Computed values

Formula & Symmetry & System & Theory & Remark & Result \\
\hline
KGaH₂ & Cmcm & - & DFT-LDA & doubtful & harmonic mean of the directional hole effective masses 0.290 m_e \\
ordered PbSe₀.₅Te₀.₅ & I4₁/amd & (101) facet, 11.2 Å thin film & HSE & - & ionization energy 4.8 eV \\
ZnAlAsSe & R3m & (112̄0) facet, 6.0 Å thin film & TASK & - & ionization energy 5.8 eV \\
BaMg₂S₃ & Immm & (010) facet, 10.3 Å thin film & GGA-PBEsol & - & computed E_g 1.9 eV \\
ordered Mg₂Si₀.₂₅Ge₀.₇₅O₄ & Pm & - & GGA-PBEsol & - & average volume per atom 11 A^3/atom \\
K₂UBr₆ & Fm3̄m & - & GGA-PBEsol & - & average volume per atom 35 A^3/atom \\
MgCuSb & Cmc21 & - & HSE & - & mean density of states in a window of roughly ±0.4 eV centred on E_F 0.084 states/eV per atom \\
Mo₃Co₅ & Cmmm & - & HSE & - & bulk modulus B_0 290 GPa \\
TiPt₃SSe₇ & Cm & neutral platinum vacancy (site 2 of 3), vs. pure elements, 24 atoms/cell & optB88-vdW & doubtful: it includes the strain energy of another functional's geometry & defect formation energy 2.6 eV \\
Sr5Bi3 & P63/mcm & Ba substituting for Sr (3-fold site), 1 in 20 & HSE & - & mean density of states in a window of roughly ±0.4 eV centred on E_F 0.237 states/eV per atom \\
CaMg₃ & P6₃/mmc & hafnium atom occupying a calcium lattice site, 1-in-12 replacement & GGA-PBEsol & - & mean density of states in a window of roughly ±0.4 eV centred on E_F 0.628 states/eV per atom \\
BiAlTe₃ & P2₁/m & (001) facet, 21.4 Å thin film & PET-OMat-S (machine-learned potential) & - & γ_surf 0.3 J/m² \\
VCr2AlB4 & Pmmm & neutral N interstitial, 32-atom cell & r2SCAN+rVV10 & - & mean density of states in a window of roughly ±0.4 eV centred on E_F 0.330 states/eV per atom \\
Sc₄GaTe₂Se & P2/m & neutral antisite gallium on the scandium sublattice (next to 2 Ga, 1 Se and 3 Te), periodic cell with 32 atoms & r2SCAN+SOC & - & mean density of states in a window of roughly ±0.4 eV centred on E_F 0.382 states/eV per atom \\
Hf2TiTe6 & C2/m & - & rVV10 & without LO-TO splitting & maximum zone-center phonon frequency (no LO-TO splitting) 220 cm^-1 \\
BaSrPtO3 & C2/m & P substituting for O (site 2 of 3), 1 in 18 & r²SCAN & - & unit cell dimension a 13.83 Å; length of lattice vector b 4.019 Å; c 7.692 Å; ⟨d_NN⟩ at the dopant site 2.220 Å; volumetric strain based on volume per atom 3.688 % \\
Ag₂GeSTe₂ & Cmc2₁ & (010) facet, 3.6 Å thin film & HSE & - & ionization energy 5.8 eV \\
VNi₁₄Ga & P4/mmm & neutral nickel vacancy (site 3 of 5), vs. pure elements, 32 atoms/cell & r²SCAN & doubtful & defect formation energy 1.8 eV \\
SrMgSi & Pnma & (100) facet, 15.5 Å thin film & r2SCAN+rVV10 & - & electron affinity χ 4.2 eV \\
Ca₈AuBi₅ & I4̄ & neutral native bismuth interstitial, vs. pure elements, 28 atoms/cell & MACE-MPA-0 (machine-learned potential) & - & defect formation energy -0.4 eV \\
TiTa₈ & I4/mmm & (100) facet, 9.8 Å thin film & r2SCAN+SOC & - & computed E_g 0.0 eV \\
EuRu₂Si₂ & I4/mmm & - & GGA-PBEsol & - & mean density of states in a window of roughly ±0.4 eV centred on E_F 1.746 states/eV per atom; near-E_F spin polarization 72.85 %; modulus of rigidity (Hill average) 73.31 GPa; VRH Young's modulus 184.7 GPa; stiffness matrix element C11 232.9 GPa; stiffness matrix element C12 100.8 GPa \\
Ti₄Ir₃ & P6₃/m & - & PET-OMAD-S (machine-learned potential) & - & modulus of rigidity (Hill average) 67.86 GPa; VRH Young's modulus 181.9 GPa; stiffness matrix element C11 276.1 GPa; stiffness matrix element C12 128.8 GPa; stiffness matrix element C13 145.1 GPa; stiffness matrix element C33 334.6 GPa \\
Hf4GaSnN2 & P-6m2 & neutral Ga-on-Hf antisite (site 1 of 2), 32-atom cell, from the pure elements & mBEEF & doubtful: it includes the strain energy of another functional's geometry & defect formation energy 3.2 eV \\